First-principles data

Q: What does r2SCAN+U give for PbCo2(HPO3)3 (Cm, No. 8)?
A: The net spin moment is 0.00 Bohr magnetons per atom.

Q: What does r2SCAN+U give for Y2NiCoO6 (R-3, No. 148)?
A: The net spin moment is 0.30 Bohr magnetons per atom.

Task: estimate the r2SCAN+rVV10 result for K3BiPu2Te6 (C2/m, No. 12).
Answer: net spin moment 0.00 Bohr magnetons per atom

Q: What does r2SCAN give for PuAgZnAs2 (P3m1)?
A: The net spin moment is 1.00 Bohr magnetons per atom.

Measurements on NpOs2 (Fd-3m) find a saturation moment per atom of 0.13 μB (0 K).
Task: estimate the r2SCAN result for NpOs2 (Fd-3m).
Answer: net spin moment 1.04 Bohr magnetons per atom

Q: What does r2SCAN give for FeCoPd4 (C2/m, No. 12)?
A: The net spin moment is 1.09 Bohr magnetons per atom.

Q: What does r2SCAN+U give for Cs3La3PuO8 (R-3m, No. 166)?
A: The net spin moment is 0.27 Bohr magnetons per atom.

Q: What does r2SCAN+rVV10 give for Y5Sn2Sb2 (Cmce)?
A: The net spin moment is 0.12 Bohr magnetons per atom.

Task: estimate the r2SCAN result for MnGaAl (Amm2).
Answer: net spin moment 0.00 Bohr magnetons per atom

Q: What does r2SCAN give for SnWO4 (Cmmm, No. 65)?
A: The net spin moment is 0.00 Bohr magnetons per atom.

Task: estimate the r2SCAN result for ScMnZn4 (F-43m, No. 216).
Answer: net spin moment 0.00 Bohr magnetons per atom

Task: estimate the r2SCAN result for Hf3CrCo8 (R3m, No. 160).
Answer: net spin moment 1.12 Bohr magnetons per atom